We ran r2SCAN+rVV10 on Zr3N2 [Fddd] and found that its net magnetic moment μ is 0.0 Bohr magnetons per atom. We ran r2SCAN on CuSn12Si16P3 [P1] and found that its net magnetic moment μ is 0.0 Bohr magnetons per atom. When Ba2Ta5O9 [P4/mmm] is calculated with r2SCAN, the net magnetic moment μ is 0.0 Bohr magnetons per atom. We ran r2SCAN+rVV10 on MgGa2Te4 [P-3m1] and found that its net magnetic moment μ is 0.0 Bohr magnetons per atom. We ran r2SCAN on LiNi4As2 [P42/mnm] and found that its net magnetic moment μ is 0.0 Bohr magnetons per atom. We ran r2SCAN on MgAg3In3 [Ia-3d] and found that its net magnetic moment μ is 0.0 Bohr magnetons per atom. When magnesium monoxide (MgO) is calculated with r2SCAN+rVV10, the net magnetic moment μ is 0.0 Bohr magnetons per atom. We ran r2SCAN+rVV10 on HfAsTe [Immm] and found that its net magnetic moment μ is 0.0 Bohr magnetons per atom. We ran HSE06 on Ca2Sn3O8 [C2/m] and found that its net magnetic moment μ is 0.0 Bohr magnetons per atom. We ran r2SCAN on Ti6Ga2C [P4/mmm] and found that its net magnetic moment μ is 0.0 Bohr magnetons per atom. We ran r2SCAN on BaLa2MnO5 [P4/mbm] and found that its net magnetic moment μ is 0.6 Bohr magnetons per atom. When Cs4MgF6 [R-3c] is calculated with r2SCAN+rVV10, the net magnetic moment μ is 0.0 Bohr magnetons per atom. When Mg2MnWO6 [R3] is calculated with HSE06, the net magnetic moment μ is 0.0 Bohr magnetons per atom. When LiCdVO4 [Cmcm] is calculated with r2SCAN, the net magnetic moment μ is 0.0 Bohr magnetons per atom. We ran r2SCANh on MgCd2S3 [Cmc21] and found that its net magnetic moment μ is 0.0 Bohr magnetons per atom. We ran r2SCAN on KNaSe2O7 [P-1] and found that its net magnetic moment μ is 0.0 Bohr magnetons per atom. We ran r2SCAN on Pb3(BO3)2 [C2/m] and found that its net magnetic moment μ is 0.0 Bohr magnetons per atom. We ran HSEsol on Cs16MgHg7I8Br24 [Cm] and found that its net magnetic moment μ is 0.0 Bohr magnetons per atom. We ran r2SCAN+rVV10 on MgCdSn2Sb4 [I-4] and found that its net magnetic moment μ is 0.0 Bohr magnetons per atom. When PtSbTe [P213] is calculated with r2SCAN+rVV10, the net magnetic moment μ is 0.0 Bohr magnetons per atom. We ran r2SCAN+rVV10 on PdAl [R-3] and found that its net magnetic moment μ is 0.0 Bohr magnetons per atom. We ran HSE06+D3 on Bi2Se2S [Pnma] and found that its net magnetic moment μ is 0.0 Bohr magnetons per atom. When SrMg2N2 [P-3m1] is calculated with HSE06, the net magnetic moment μ is 0.0 Bohr magnetons per atom. We ran r2SCAN+rVV10 on SnRu15C64O64 [C2/m] and found that its net magnetic moment μ is 0.0 Bohr magnetons per atom.